BaO6SrTe2 [R-3, no. 148] by r2SCAN+D4 -> hole mass (harmonic mean over directions) 2.140 m_e
BeCdTe4Zn2 [P-42m, no. 111] by MGGAC -> hole mass (harmonic mean over directions) 0.349 m_e
Cu2LiNaS2 [Imm2, no. 44] by DFT (LDA) -> hole mass (harmonic mean over directions) 0.204 m_e
C6Si5Ti [P3m1, no. 156] by DFT-r2SCAN -> hole mass (harmonic mean over directions) 0.750 m_e
Ag2AlInSe6Zn2 [P1, no. 1] by DFT-r2SCAN (remark: doubtful) -> hole mass (harmonic mean over directions) 0.912 m_e
O8SbVY2 [I-4m2, no. 119] by HLE16 -> hole mass (harmonic mean over directions) 5.302 m_e
Al2InN4Sc [P-4m2, no. 115] by SCAN -> hole mass (harmonic mean over directions) 1.006 m_e
AlGaInP3 [Cc, no. 9] by DFT-r2SCAN -> hole mass (harmonic mean over directions) 0.270 m_e, highest zone-centre vibration of the computed cell 435.9 cm⁻¹, energy of mixing from InAl2P3 and InGa2P3 in the Cc structure 1.844 meV/atom
Ca4GeO8Si [F222, no. 22] by DFT-r2SCAN -> hole mass (harmonic mean over directions) 1.786 m_e, highest zone-centre vibration of the computed cell 907.8 cm⁻¹
Ba2Ca2ClSbTe2 [I4/mmm, no. 139] by DFT-PBEsol -> hole mass (harmonic mean over directions) 0.304 m_e, shear modulus (Hill average) 18.20 GPa, Young's modulus (Hill average) 45.48 GPa, elastic constant C11 81.82 GPa, elastic constant C12 11.41 GPa, elastic constant C13 8.92 GPa
Na2HgCl2Br2 [C2] by DFT-r2SCAN (remark: doubtful) -> hole mass (harmonic mean over directions) 1.097 m_e
AsBe4K4P3 [Imm2, no. 44] by DFT-PBEsol -> hole mass (harmonic mean over directions) 0.390 m_e, shear modulus (Hill average) 35.58 GPa, Young's modulus (Hill average) 85.10 GPa, Poisson's ratio (Hill average) 0.196, longitudinal speed of sound in a polycrystal 6.262 km/s
Ag2ZnSiTe4 [I-4] by DFT-PBEsol -> hole mass (harmonic mean over directions) 0.156 m_e
Ag2C3Cs2Si [Pmm2, no. 25] by DFT-r2SCAN (remark: doubtful) -> hole mass (harmonic mean over directions) 1.357 m_e
Cd2HgMgSeTe3 [Cm, no. 8] by WC -> hole mass (harmonic mean over directions) 0.142 m_e
NaC2N2Br [C2/m] by DFT-r2SCAN (remark: doubtful) -> hole mass (harmonic mean over directions) 1.537 m_e